First-principles data

At the OFR2 level, CoPd3 in R-3m (at 15 GPa) shows a net magnetic moment of 0.72 μB/atom. Experiment gives CoPd3 (phase not stated) at ambient pressure a saturation moment per atom of 0.84 μB.
At the DFT-PBEsol level, cubic V-Ti compound VTi2 in Fd-3m shows a net magnetic moment of 0.62 μB/atom.